Simulation summary

One impact of a neutral 50 eV Ar atom on bare Si(100), with buckled dimers (p(2×2)) (incident at 30° from the normal, on a line that passes 0.69 Å from Si at the top and 1.27 Å from Si 1.4 Å below the top, slab at 0 K, depths below the host's highest atom, negative above it) was studied in r2SCAN molecular dynamics (remark: one trajectory, not a mean), where its ΔE$_{pot}$ at 0.8 fs equals 0.00 eV, its ΔE$_{pot}$ at 5 fs equals 0.16 eV, its ΔE$_{pot}$ at 9.2 fs equals 1.08 eV, its ΔE$_{pot}$ at 13.5 fs equals 4.03 eV, its ΔE$_{pot}$ at 18.1 fs equals 15.09 eV and its ΔE$_{pot}$ at 19.1 fs equals 17.09 eV.
The C$_{Si}$–F$_{i}$ complex in alpha-quartz SiO$_{2}$ (No. 154) (net spin 1 μB at charge -2 and 0 μB at charge -3) was studied in r2SCAN meta-GGA (remark: it has rearranged away from the named sites; the pair isn't bound at some charges; an unsure charge correction; from an extrapolated curve; such values missed their lab check), where its reorganization energy in charge state -3, from the optimized geometry of charge state -2 equals 3.28 eV.
an isolated Ta adatom at the A step of stepped Ir(111) (square microfacet) was studied in transition-state theory on r2SCAN+rVV10 (remark: this method missed its lab check on barriers), where its single-path hop rate of a step-attached adatom along the step foot at 25 °C equals 1.6e-05 s⁻¹, its single-path hop rate of a step-attached adatom along the step foot at 100 °C equals 0.049 s⁻¹, its single-path hop rate of a step-attached adatom along the step foot at 250 °C equals 440 s⁻¹ and its single-path hop rate of a step-attached adatom along the step foot at 400 °C equals 69000 s⁻¹.
C on O's site next to C on O's site in HfO2 (Pca21) (charge -1, at a 4-fold site of O, C1 symmetry, local vibrational mode: the highest of 2, mainly a stretch of C-C) was studied in PBEsol at r2SCAN's lattice (remark: its lab check passed, but had no case like this), where its harm. freq. equals 1078 cm-1.
The Pd$_{Al}$ defect in w-AlN (charge -3, no free-carrier scattering, 1e20 defects/cm³, averaged over directions) was studied in PBEsol (partly with r2SCAN force constants) + T-matrix and Boltzmann transport (remark: the same calculation in r2SCAN missed its lab check on dopants that give free carriers; the defect's scattering is probably a little low; from a small supercell, whose images affect the defect strongly; rough, as an atom is too loosely held to be harmonic), where its lattice thermal conductivity at 300 K with defect scattering from force-constant changes only equals 113 W m⁻¹ K⁻¹.
an extra Bi atom in amorphous Ta50Si20N30 (relaxed from the largest voids, mean over sites) was studied in RPBE on r2SCAN geometries (remark: not checked against measurements; a learned potential made the glass; an estimate, as the glass settled further at some sites), where its heat of solution relative to bulk Bi equals 2.22 eV.
Within HSE06 on r2SCAN+rVV10 geometries, monolayer AlSe (GaSe type) on monolayer PtSe$_{2}$, antiparallel-stacked, AbC BaaB (sites lettered from the bottom, anions in capitals, strained to a common lattice) (remark: not checked against measurements) is found to have a theoretical energy band gap of 1.83 eV.
Within r2SCAN meta-GGA, the Sc$_{Si}$–Sc$_{Si}$ complex in 4H-SiC (No. 186) (on the quasi-cubic site of Si and the quasi-cubic site of Si, net spin 1 μB at charge -1 and 0 μB at charge -2) (remark: the pair isn't bound at some charges; such energies were too low in their lab check) is found to have a vertical transition energy for radiative electron capture, initial charge state -1 of 1.67 eV, a vertical electron photoionization energy of the defect in charge state -2 of 2.11 eV, a vertical emission energy for recombination of a valence band hole with the defect in charge state -2 of 0.50 eV and a vertical valence-band-to-defect transition energy, initial charge -1 of 0.93 eV.
The Zn$_{Zr}$ defect in ordered Hf$_{0.5}$Zr$_{0.5}$O$_{2}$ (No. 4) (an ordered alloy) was studied in HSE06 hybrid DFT (remark: the host's gap may be too narrow), where its transition level (0/2-) above E$_{v}$ equals 1.40 eV and its transition level (0/2-) below E$_{c}$ equals 4.33 eV.
Within DD-PBE0 on HSE06 geometries, the C$_{O}$ defect in cubic In$_{2}$O$_{3}$ (charge +3, spin 1/2, about C1 symmetry, nucleus: C with 2 O at 1.28 Å and 1 In at 2.12 Å, part of the defect, 2.12 Å from the atom with the most spin) (remark: this charge is never the stable one) is found to have a ¹³C Fermi contact term a of 108 MHz, a b(¹³C) (where A∥ = a + 2b) of 7.40 MHz and a site spin magnetisation (Voronoi-cell integration) of 0.069 electrons.
Within r2SCAN meta-GGA, the Si_2O≡Si• dangling bond with added CH$_{3}$, near the HfO$_{2}$/Si(001) interface (0.5 Å into the Si from interface 1, the upper (001) face of Si against HfO2) (remark: one site in one model; shallow levels aren't counted; a lower structure may be missing) is found to have a q for all E$_{F}$ within the Si band gap of 0.00 e.
Within optB88-vdW//rev-vdW-DF2, ZrF$_{4}$ adsorbed on Al-terminated D023-ZrAl$_{3}$(110) (remark: the same calculation in rev-vdW-DF2 missed its lab check on binding energies) is found to have a G$_{ads}$ (harmonic), 10 Pa, 200 °C of -0.89 eV, a G$_{ads}$ (harmonic), 10 Pa, 300 °C of -0.62 eV and a G$_{ads}$ (harmonic), 10 Pa, 400 °C of -0.35 eV.
Within HSE06 hybrid DFT, Pb on Al's site in alpha-Al2O3 (R-3c) (charge 0, spin 1/2, about C3 symmetry, nucleus: O with 4 Al at 1.81 to 2.01 Å, 4.21 Å from the atom with the most spin, mean of 3 alike) is found to have a ¹⁷O Fermi contact term of -6.07 MHz, an anisotropic ¹⁷O hyperfine coupling constant b (A∥ = a + 2b) of -1.43 MHz, a site spin magnetisation (Voronoi-cell integration) of 0.008 electrons, a PAW-sphere s spin population of the atom of 0.001 electrons and a p-orbital spin population in the atom's PAW sphere of 0.006 electrons.
The Ag$_{Zr}$ defect in baddeleyite (ZrO$_{2}$) (charge -2, spin 1/2, about C1 symmetry, nucleus: Ag with 4 O at 2.07 to 2.21 Å, part of the defect and with the most spin) was studied in HSE06 hybrid DFT, where its site spin magnetisation (Voronoi-cell integration) equals 0.527 electrons, its PAW-sphere s spin population of the atom equals -0.005 electrons, its p-orbital spin population in the atom's PAW sphere equals -0.003 electrons and its d-projected spin magnetization within the atom's PAW sphere equals 0.544 electrons.
a single C adatom on monolayer 1T-ZrS2 was studied in HSE06+D3(BJ)//r2SCAN+rVV10 (remark: not checked against measurements; the adatom is metastable, as it's lower once it enters or rearranges the surface), where its adsorption energy relative to the free atom (negative = bound) equals -4.056 eV.
The Co$_{Ti}$ defect in rutile TiO$_{2}$ (No. 136) (charge 0, spin 1/2, about C1 symmetry, nucleus: O with 1 Co at 1.91 Å and 2 Ti at 1.93 to 2.00 Å, 1.91 Å from the atom with the most spin) was studied in PBEsol on HSE06 geometries (remark: a lower, rearranged state exists), where its ¹⁷O Fermi contact term equals 0.11 MHz, its anisotropic ¹⁷O hyperfine coupling constant b (A∥ = a + 2b) equals -7.05 MHz, its ¹⁷O nuclear quadrupole coupling e²Qq/h equals -4.69 MHz and its site spin magnetisation (Voronoi-cell integration) equals 0.034 electrons.
the reaction W(CH3)6* + H* → W(CH3)5* + CH4* on Si-terminated tetragonal WSi2(112) precovered with 7.2 H per nm² (1.24 nm² cell) was studied in rev-vdW-DF2 (remark: this method missed its lab check on clean surfaces' barriers; the layer rearranges into a higher form than its reference, and a lower one may exist), where its activation energy E$_{a}$ (reference: reactants adsorbed separately) equals 0.46 eV.
A Br atom (bonded to Ti, and to 3 Mo of the surface; one of 2 alike) of intact adsorbed TiBr4 on clean (110) surface of molybdenum (coverage 0.89 per nm²) was studied in RPBE ΔSCF on r2SCAN+rVV10 geometries (remark: not checked against measurements; partly dissociated, with a bond stretched by over 18%; at best metastable, as a reacted form is lower), where its ΔBE(Br 3d5/2) vs. Br bonded to Ti in TiBr$_{4}$(g) (adsorbate-free surface work function Φ added) equals -1.55 eV.
Cl at the Σ13 (31-40)[0001] symmetric tilt grain boundary in hcp Ru (one solute atom per 0.83 nm²) was studied in r2SCAN meta-GGA (remark: this method missed its lab check), where its min E$_{seg}$ vs. substitutional solute in bulk Ru (E$_{seg}$ < 0: segregation favored) equals -2.02 eV.
Within r2SCAN meta-GGA, an In atom (bonded to 5 O; to 6 O without the defect; 2.91 Å from the defect) at an O vacancy (charge 0; the missing O was bonded to 4 In; nearest metals In at 1.7 Å, In at 2.0 Å, In at 2.5 Å, In at 2.9 Å and Zn at 3.7 Å) in amorphous mixed oxide of indium, gallium and zinc in the atomic proportions 10:1:1 (remark: such values missed their lab check, which had only other elements; a learned potential made the glass; the sign means little, as η is near 1) is found to have a ¹¹⁵In quadrupole coupling C_Q (eQV_zz/h) of -174 MHz and an EFG asymmetry parameter η of 0.94.
An O atom (of a hydroxyl; neighbours Zn at 1.96 Å (which has 4 O), Zn at 2.06 Å (4 O), In at 2.24 Å (5 O); H at 0.979 Å; 0.98 Å from the defect) at interstitial H (charge -1; as a hydroxyl; nearest metals Zn at 2.2 Å, In at 2.3 Å, In at 2.4 Å, In at 2.6 Å and Zn at 2.7 Å) in amorphous ternary oxide containing indium and zinc in a mole ratio of 2 to 1 was studied in LAK ΔSCF on r2SCAN geometries (remark: a learned potential made the glass; it may ionize in a larger cell; metals trap two of the electrons, and in HSE06 such forms are almost never as stable as charge +1; includes a lasting rearrangement of the glass; without the cell's charged background, about 0.2 eV higher per unit of positive charge), where its O 1s BE shift vs. mean O BE of the defect-free film equals 1.73 eV.
Within r2SCAN meta-GGA, a Ga atom (neighbours O at 1.83, 1.86 and 1.92 Å; H at 1.54 Å; nearest metal In at 3.09 Å; 1.54 Å from the defect) at an O vacancy holding two H (charge 0; as two H on metals; the missing O was bonded to 2 Ga and 1 Zn; nearest metals Ga at 1.7 Å, Zn at 2.6 Å, Ga at 2.6 Å, Ga at 3.1 Å and Ga at 3.1 Å) in amorphous mixed oxide of indium, gallium and zinc in the atomic proportions 1:2:1 (remark: not checked against measurements; a learned potential made the glass; includes a lasting rearrangement of the glass; with the core hole its sign may differ) is found to have a Ga 1s binding energy shift in the initial-state approximation, relative to the Ga mean in the pristine film of 0.25 eV and an initial-state ΔBE(Ga 1s) vs. the same atom without the defect of 0.25 eV.
Within transition-state theory on r2SCAN+rVV10, an isolated Sn adatom at the A step of stepped Ag(111) (square microfacet) (remark: this method missed its lab check on barriers) is found to have a single-path rate of adatom descent at the step via the hopping mechanism at 25 °C of 2800 s⁻¹, a single-path rate of adatom descent at the step via the hopping mechanism at 100 °C of 160000 s⁻¹, a single-path rate of adatom descent at the step via the hopping mechanism at 250 °C of 1.5e+07 s⁻¹ and a single-path rate of adatom descent at the step via the hopping mechanism at 400 °C of 1.8e+08 s⁻¹.
the aqueous-phase Si–N bond cleavage of Si(SiH$_{3}$)$_{3}$–NHSiH$_{3}$ (Si-rich nitride cluster) by OH⁻ ion (3 further explicit waters, etchant at 1 mol/L, associative path) was studied in r2SCAN-D4/SMD//B3LYP-D4 (remark: this method missed its lab check), where its relative Gibbs energy of the pre-reactive complex (25 °C, separated reactants as zero) equals 25.5 kJ/mol, its Gibbs free energy of the first transition state (Si-O bond formation) relative to the separated reactants at 25 °C equals 38.2 kJ/mol, its ΔG(INT) vs. separated reactants (adduct, 25 °C) equals 19.5 kJ/mol, its Gibbs free energy of TS2 (Si–N bond cleavage with H transfer) relative to the separated reactants at 25 °C equals 57.0 kJ/mol and its Gibbs energy ΔG of the post-reactive complex relative to the reactants at infinite separation (25 °C) equals -32.3 kJ/mol.